Simulation summary

InGaSn6 in P4/mmm was studied in r²SCAN, where its formation energy equals 0.21 eV per atom.

Within r²SCAN, Na4BeP2 in #166 is found to have a formation energy of -0.51 eV per atom.